Calculated properties

| crystal | system | method | remark | passivation reaction energy (negative if exothermic) exchanging atoms with H2 molecules (Fermi level at mid-gap of GaN) [eV] |
|---|---|---|---|---|
| O on N's site with added H near the interface of Al2O3 on GaN(0001) | 4.1 Å deep in GaN, interface 1, Ga-face (0001) GaN/Al$_2$O$_3$ | r²SCAN | one site in one model; the passivant doesn't stay bonded at the defect; its depth differs with its charge; not checked against measurements | 0.60 |